DFT results

Task: estimate the r²SCAN result for Sr2Pt2In in C2/c.
Answer: hyperbolic bandwidth 0.00 eV and average interband contribution to Im(ε) in the 800–2500 nm range 34